First-principles data

Al3Ir intermetallic (P63/mmc), unsupported nanowire of diameter 0.92 nm with its axis along [10-10], made, 32 atoms per unit cell, composition Al24Ir8, T = 300 K, transport along the wire axis by r2SCAN meta-GGA (remark: not checked against measurements; partly reconstructed from the ideal cut) -> Sharvin conductance at a Fermi-level offset of -0.2 eV 2.08 G₀, Sharvin conductance at a Fermi-level offset of -0.1 eV 2.62 G₀, Sharvin conductance at a Fermi-level offset of +0.1 eV 2.86 G₀, Sharvin conductance at a Fermi-level offset of +0.2 eV 3.82 G₀
NiSi (Pnma), free-standing 2.04 nm diameter [010] nanowire, 92 atoms per repeat, as Ni46Si46, 300 K, current along the wire by r2SCAN meta-GGA (remark: not checked against measurements) -> Sharvin conductance at a Fermi-level offset of -0.2 eV 19.2 G₀, Sharvin conductance at a Fermi-level offset of -0.1 eV 18.6 G₀, Sharvin conductance at a Fermi-level offset of +0.1 eV 17.9 G₀, Sharvin conductance at a Fermi-level offset of +0.2 eV 17.9 G₀
Al3Hf intermetallic (I4/mmm), unsupported nanowire of diameter 0.79 nm with its axis along [110], made, Al3Ti-type (D022), 16 atoms per axial period, composition Al12Hf4, 300 K, transport along the wire by PBEsol + non-self-consistent spin-orbit coupling on rescaled r2SCAN geometries (remark: not checked against measurements; gapped, so only thermal carriers conduct and the value is very unsure; run without spin, though it may be magnetic) -> G_ball 1.22 G₀, ballistic conductance per unit area 0.193 ×10¹⁵ S/m², ballistic conductance per unit area relative to bulk 0.423, σ/σ_bulk (same constant τ) 0.134
NbSi2 (niobium silicide) (P6222), unsupported nanowire of diameter 1.08 nm with its axis along [2-1-10], made, 30 atoms per unit cell, composition Nb10Si20, T = 300 K, transport along the wire axis by RPBE on rescaled r2SCAN geometries (remark: not checked against measurements; partly reconstructed from the ideal cut; functionals differ widely on its moments; its moments gain little, and may vanish with more k-points; very sensitive to the Fermi level) -> G_ball 1.78 G₀, ballistic conductance per unit area 0.149 ×10¹⁵ S/m², ballistic conductance per unit area relative to bulk 0.420, σ/σ_bulk (same constant τ) 0.160
ScAl intermetallic (Pm-3m), unsupported nanowire of diameter 0.77 nm with its axis along [111], made, 14 atoms per unit cell, composition Al7Sc7, T = 300 K, transport along the wire axis by PBEsol on rescaled r2SCAN geometries (remark: not checked against measurements; partly reconstructed from the ideal cut; very sensitive to the Fermi level) -> G_ball 2.30 G₀, ballistic conductance per unit area 0.394 ×10¹⁵ S/m², ballistic conductance per unit area relative to bulk 1.05, σ/σ_bulk (same constant τ) 0.662, G↑/(G↑ + G↓) in the ballistic limit (↑ = majority spin) 47 %
Al3Ti (I4/mmm), free-standing 1.02 nm diameter [100] nanowire, D022 structure, 20 atoms per repeat, as Al15Ti5, 300 K, current along the wire by r2SCAN meta-GGA (remark: not checked against measurements; magnetic here, unlike the bulk, perhaps spuriously; functionals differ widely on its moments; a lower magnetic state may have been missed) -> Sharvin conductance at a Fermi-level offset of -0.2 eV 4.84 G₀, Sharvin conductance at a Fermi-level offset of -0.1 eV 4.06 G₀, Sharvin conductance at a Fermi-level offset of +0.1 eV 2.26 G₀, Sharvin conductance at a Fermi-level offset of +0.2 eV 3.41 G₀
Ta2Si (tantalum silicide) (I4/mcm), unsupported nanowire of diameter 0.45 nm with its axis along [100], made, 6 atoms per unit cell, composition Ta4Si2, T = 300 K, transport along the wire axis by PBEsol on rescaled r2SCAN geometries (remark: not checked against measurements) -> G_ball 2.14 G₀, ballistic conductance per unit area 1.07 ×10¹⁵ S/m², ballistic conductance per unit area relative to bulk 2.71, σ/σ_bulk (same constant τ) 3.01
Cu2Al3 (P-3m1), free-standing 1.16 nm diameter [2-1-10] nanowire, 30 atoms per repeat, as Al18Cu12, 300 K, current along the wire by r2SCAN meta-GGA (remark: not checked against measurements; magnetic here, unlike the bulk, perhaps spuriously; functionals differ widely on its moments; another spin state competes) -> Sharvin conductance at a Fermi-level offset of -0.2 eV 8.66 G₀, Sharvin conductance at a Fermi-level offset of -0.1 eV 7.78 G₀, Sharvin conductance at a Fermi-level offset of +0.1 eV 8.65 G₀, Sharvin conductance at a Fermi-level offset of +0.2 eV 8.60 G₀
TiSi (Pnma), free-standing 1.36 nm diameter [010] nanowire, 36 atoms per repeat, as Ti18Si18, 300 K, current along the wire by PBEsol on rescaled r2SCAN geometries (remark: not checked against measurements; functionals differ widely on its moments) -> Sharvin conductance at a Fermi-level offset of -0.2 eV 5.83 G₀, Sharvin conductance at a Fermi-level offset of -0.1 eV 5.07 G₀, Sharvin conductance at a Fermi-level offset of +0.1 eV 3.91 G₀, Sharvin conductance at a Fermi-level offset of +0.2 eV 3.88 G₀
IrSi (iridium silicide) (Pnma), unsupported nanowire of diameter 1.05 nm with its axis along [010], made, 20 atoms per unit cell, composition Ir10Si10, T = 300 K, transport along the wire axis by PBEsol on rescaled r2SCAN geometries (remark: not checked against measurements; functionals differ widely on its moments; its moments gain little, and may vanish with more k-points) -> G_ball 5.47 G₀, ballistic conductance per unit area 0.490 ×10¹⁵ S/m², ballistic conductance per unit area relative to bulk 0.707, σ/σ_bulk (same constant τ) 0.308
AuAl2 intermetallic (Fm-3m), unsupported nanowire of diameter 0.57 nm with its axis along [110], made, 6 atoms per unit cell, composition Al4Au2, T = 300 K, transport along the wire axis by PBEsol on rescaled r2SCAN geometries (remark: not checked against measurements; partly reconstructed from the ideal cut; very sensitive to the Fermi level; run without spin, though it may be magnetic) -> G_ball 1.22 G₀, ballistic conductance per unit area 0.370 ×10¹⁵ S/m², ballistic conductance per unit area relative to bulk 0.516, σ/σ_bulk (same constant τ) 0.223
Ni2Al3 intermetallic (P-3m1), unsupported nanowire of diameter 0.46 nm with its axis along [2-1-10], made, 5 atoms per unit cell, composition Al3Ni2, T = 300 K, transport along the wire axis by PBEsol on rescaled r2SCAN geometries (remark: not checked against measurements) -> Sharvin conductance at a Fermi-level offset of -0.2 eV 2.96 G₀, Sharvin conductance at a Fermi-level offset of -0.1 eV 3.00 G₀, Sharvin conductance at a Fermi-level offset of +0.1 eV 3.01 G₀, Sharvin conductance at a Fermi-level offset of +0.2 eV 3.30 G₀
Al3Zr (I4/mmm), free-standing 0.94 nm diameter [100] nanowire, D023 structure, 16 atoms per repeat, as Al12Zr4, 300 K, current along the wire by r2SCAN meta-GGA (remark: not checked against measurements; magnetic here, unlike the bulk, perhaps spuriously; its moments gain little, and may vanish with more k-points) -> G_ball 4.26 G₀, ballistic conductance per unit area 0.479 ×10¹⁵ S/m², ballistic conductance per unit area relative to bulk 1.10, σ/σ_bulk (same constant τ) 0.561, G↑/(G↑ + G↓) in the ballistic limit (↑ = majority spin) 64 %
Pt2Si (platinum silicide) (I4/mmm), unsupported nanowire of diameter 0.77 nm with its axis along [001], made, 18 atoms per unit cell, composition Pt12Si6, T = 300 K, transport along the wire axis by PBEsol on rescaled r2SCAN geometries (remark: not checked against measurements; run without spin, though it may be magnetic) -> G_ball 3.46 G₀, ballistic conductance per unit area 0.579 ×10¹⁵ S/m², ballistic conductance per unit area relative to bulk 0.576, σ/σ_bulk (same constant τ) 0.122
Ru2Al3 intermetallic (I4/mmm), unsupported nanowire of diameter 0.75 nm with its axis along [100], made, 10 atoms per unit cell, composition Al6Ru4, T = 300 K, transport along the wire axis by RPBE on rescaled r2SCAN geometries (remark: not checked against measurements; functionals differ widely on its moments) -> G_ball 5.09 G₀, ballistic conductance per unit area 0.875 ×10¹⁵ S/m², ballistic conductance per unit area relative to bulk 1.83, σ/σ_bulk (same constant τ) 1.09, G↑/(G↑ + G↓) in the ballistic limit (↑ = majority spin) 49 %
OsSi (Pm-3m), free-standing 0.94 nm diameter [100] nanowire, 16 atoms per repeat, as Os8Si8, 300 K, current along the wire by r2SCAN meta-GGA (remark: not checked against measurements; magnetic here, unlike the bulk, perhaps spuriously; functionals differ widely on its moments; its moments gain little, and may vanish with more k-points) -> G_ball 7.97 G₀, ballistic conductance per unit area 0.894 ×10¹⁵ S/m², ballistic conductance per unit area relative to bulk 2.06, σ/σ_bulk (same constant τ) 0.943, G↑/(G↑ + G↓) in the ballistic limit (↑ = majority spin) 46 %